{"compound": "AuAlTi₂O₆", "space_group": "#25", "system": "at 5 GPa", "method": "GLLB-SC", "theoretical minimum vertical band gap [eV]": 2.607}